compound	symmetry	case	method	result
trigonal Au<sub>3</sub>Pt<sub>2</sub>Y<sub>3</sub>	P31m	neutral Pt on the Au site (PtAu), supercell size: 24 atoms	HSE06	N(E) within ~0.4 eV of E<sub>F</sub> 0.454 states/eV per atom
cubic CoNiTiZn	F-43m	-	WC	N(E) within ~0.4 eV of E<sub>F</sub> 0.759 states/eV per atom
tetragonal CuP<sub>2</sub>Si	I-42d	-	r2SCAN	N(E) within ~0.4 eV of E<sub>F</sub> 0.478 states/eV per atom; elastic modulus C<sub>11</sub> 106.4 GPa; elastic modulus C<sub>12</sub> 110.6 GPa; elastic modulus C<sub>13</sub> 85.98 GPa; elastic modulus C<sub>33</sub> 140.6 GPa; elastic modulus C<sub>44</sub> 27.68 GPa
tetragonal GaPt<sub>6</sub>Y	P4/mmm	Sn replacing Ga (SnGa), 1 of 4 replaced	HSE06	N(E) within ~0.4 eV of E<sub>F</sub> 0.468 states/eV per atom